Computed values

| Crystal | Symmetry | System | Functional | Remark | Volume change per Si atom relative to the pure host [Å^3] |
|---|---|---|---|---|---|
| germanium | Fd-3m | ordered substitutional alloy with Si occupying 1/8 of the Ge sites, Ge7Si (P-43m), uncharged cell | DFT (r2SCAN) | good to about 1 Å³ | -3.4 |
| gallium arsenide | F-43m | ordered substitutional alloy with Si occupying 1/8 of the Ga sites, Ga7SiAs8 (F-43m), uncharged cell | DFT (r2SCAN) | good to about 1 Å³ | 1.7 |